Computed values

According to DFT-r2SCAN, Sr3Rh2 (Cmmm) has a density ρ of 4.80 g/cm3, a formation energy with respect to competing phases of 32 meV atom⁻¹, an energy of cohesion of 3.44 eV/atom and an electronic DOS g(E$_{F}$) of 0.61 per eV per atom.